formula	functional	adsorption zero-point energy difference, adsorbed minus free state [eV]	net charge of the adsorbed species by Bader analysis [e]	Δφ on adsorption at 1.07 nm² per adsorbate [eV]	highest adsorbate normal-mode frequency (harmonic approximation) [1/cm]
adsorbed HfI4 on the silicon-terminated (210) surface of HfSi (indexed with b < c < a)	rev-vdW-DF2	0.01	-0.67	0.04	153